Simulation summary

With r²SCAN, we obtain for AsInS2 (R3m) a ΔEf of -0.17 eV atom⁻¹. Calculations on SrRu₂Sn₂ (I4/mmm) with MACE-MPA-0 (machine-learned potential) yield a ΔEf of -0.23 eV atom⁻¹. Calculations on CaAgZnSi2 (C2) with r²SCAN+SOC yield a ΔEf of -0.34 eV atom⁻¹. With MACE-MPA-0 (machine-learned potential), we obtain for RuZr₂N (Immm) a ΔEf of -0.68 eV atom⁻¹. Calculations on CrSiS₃ (R3̄) with rev-vdW-DF2 (remark: not the ground state) yield a ΔEf of -0.71 eV atom⁻¹. With GGA-PBEsol, we obtain for MgPd5Hg2 (I4/mmm) a ΔEf of -0.36 eV atom⁻¹. Calculations on CoAg2Cu2Al5 (Cm) with GGA-PBEsol yield a ΔEf of -0.20 eV atom⁻¹. With GGA-PBEsol, we obtain for Zr₂TiNi₂Si₃ (Cmc2₁) a ΔEf of -0.94 eV atom⁻¹. With r²SCAN-L, we obtain for AuAg₂S₂ (C2/m) (remark: doubtful: it includes the strain energy of another functional's geometry) a ΔEf of -0.08 eV atom⁻¹. With r²SCAN, we obtain for CoRh₂Te₂Se₂ (Imma) a ΔEf of -0.32 eV atom⁻¹. Calculations on Ag₇Ni₂Sn₃ (P3m1) with PET-OMat-S (machine-learned potential) yield a ΔEf of 0.16 eV atom⁻¹. Calculations on ZrNi₆Zn (P6̄m2) with OFR2 (remark: doubtful: it includes the strain energy of another functional's geometry) yield a ΔEf of -0.22 eV atom⁻¹.